DFT results

With HSE, we obtain for C_O + H near the a-Al2O3/bixbyite-In2O3(001) interface (depth into In2O3 (bixbyite) from interface 1: 6.2 Å) (remark: one site in one model; this method missed its lab check) a C-13 isotropic hyperfine constant (A_iso) on the maximum-spin atom, charge state +2 of 54.6 MHz.